Computed values

HISS predicts that TaZr3Mo3Al (R3, no. 146) has a N(E) within ~0.2 eV of EF of 0.693 states/eV per atom.
r2SCAN gives Zr2Ru3PtSi3 (Amm2, no. 38) a N(E) within ~0.2 eV of EF of 0.551 states/eV per atom.
HSE06 predicts that AgInS2 (silver indium sulfide) (P3m1, no. 156) (same cell size and shape as AgInSe2) (remark: doubtful: a control may not isolate what it is meant to, or may not be quite as described) has a N(E) within ~0.2 eV of EF of 0.104 states/eV per atom.
HSE06 predicts that Ti2P (P-62m, no. 189) has a N(E) within ~0.2 eV of EF of 0.674 states/eV per atom.
LDA predicts that Pd2NiSn (Fm-3m, no. 225) has a N(E) within ~0.2 eV of EF of 0.578 states/eV per atom and an average band velocity magnitude at EF of 5.974 10⁵ m/s.
HSE06 predicts that TaAu (P4/nmm, no. 129) (remark: doubtful) has a N(E) within ~0.2 eV of EF of 0.582 states/eV per atom.
MS-B86bl predicts that HfV3P2 (I4mm, no. 107) has a N(E) within ~0.2 eV of EF of 0.711 states/eV per atom.
PBEsol predicts that NiB (nickel monoboride) (P6_3/mmc, no. 194) has a N(E) within ~0.2 eV of EF of 0.596 states/eV per atom and an average band velocity magnitude at EF of 3.732 10⁵ m/s.
HSE06 predicts that Mn3SnGe2 (P6/mmm, no. 191) has a N(E) within ~0.2 eV of EF of 0.412 states/eV per atom, a spin polarization around the Fermi energy of -12.57 % and a highest spin magnetic moment among all atomic sites of 3.303 μB.
BLYP predicts that InGaSbAs (P4/nmm) (remark: doubtful) has a N(E) within ~0.2 eV of EF of 0.354 states/eV per atom.
r2SCAN gives Ta3NbW2Mo2 (Pmm2) a N(E) within ~0.2 eV of EF of 0.690 states/eV per atom.
r2SCAN gives YScAs2 (R-3m, no. 166) a N(E) within ~0.2 eV of EF of 0.098 states/eV per atom, a Hill shear modulus of 57.88 GPa, an isotropic Young's modulus in the Voigt–Reuss–Hill (VRH) scheme of 141.8 GPa, an elastic stiffness constant C11 of 159.4 GPa, an elastic stiffness constant C12 of 44.01 GPa and an elastic stiffness constant C13 of 54.92 GPa.